{"formula": "interface between TiRu and GaAs(001)", "xc": "r2SCAN with HSE06 band edges", "remark": "this method failed its lab check", "electron barrier [eV]": 0.51, "hole barrier [eV]": 0.71}
{"formula": "Pb(001) on RuB2(110) (ruthenium diboride structure)", "xc": "r2SCAN+rVV10", "work of separation [J/m²]": 1.53, "work of adhesion (at most twice the metal's surface energy) [J/m²]": 0.93, "contact angle [degrees]": 0, "spacing [Å]": 2.23}
{"formula": "tetragonal Zr2Si(001)/orthorhombic SrCaSi(100) stack", "xc": "r2SCAN+rVV10", "shortest distance across [Å]": 2.85, "interface dipole [eV]": 2.57}
{"formula": "tetragonal In(101)/rhombohedral NiTiO3(0001) interface", "xc": "r2SCAN+rVV10 with HSE06 band edges", "remark": "this method failed a lab check: a barrier's change between two metals on one substrate", "electron barrier [eV]": 1.11, "hole barrier [eV]": 3.05}
{"formula": "R-3m RbLaO2(10-14) on P-4m2 AlInAs2(112) [zincblende (110)]", "xc": "r2SCAN+rVV10", "work of separation [J/m²]": 0.65, "shortest distance across [Å]": 1.74, "interface dipole [eV]": -2.16}
{"formula": "orthorhombic ZrGe2(001)/orthorhombic RuAl2(111) stack", "xc": "r2SCAN+rVV10", "remark": "this method failed a lab check: work of separation", "work of separation [J/m²]": 2.12}
{"formula": "a-Ta0.8La0.2O2.3 on a GaN substrate", "xc": "dielectric-dependent PBE0", "remark": "a learned potential made the glass", "calculated insulator gap [eV]": 5.689}
{"formula": "monoclinic HfZrO4(102) [ferroelectric hafnia (210)]/hexagonal MgMoN2(0001) heterostructure", "xc": "r2SCAN+rVV10 with HSE06 band edges", "valence offset (film less substrate) [eV]": -4.24, "conduction offset (film less substrate) [eV]": 0.20}
{"formula": "interface between Zr5Pb3 and β-Ga2O3(100)", "xc": "r2SCAN with HSE06 band edges", "remark": "this method failed its lab check", "electron barrier [eV]": 0.23, "hole barrier [eV]": 3.95}
{"formula": "P63/mmc Ti2AlN(0001) on P6/mmm YGa2(10-11)", "xc": "r2SCAN+rVV10", "work of separation [J/m²]": 3.32, "shortest distance across [Å]": 2.55, "contact potential [eV]": 0.70}
{"formula": "tetragonal CoPt(001)/monoclinic AlGa3N4(010) [wurtzite (11-20)] interface", "xc": "r2SCAN+rVV10 with HSE06 band edges", "remark": "this method failed a lab check: a barrier's change between two metals on one substrate", "electron barrier [eV]": 1.41, "hole barrier [eV]": 2.32}
{"formula": "interface between YIr and ZnO(000-1)", "xc": "r²SCAN", "interface energy [J/m²]": -2.36}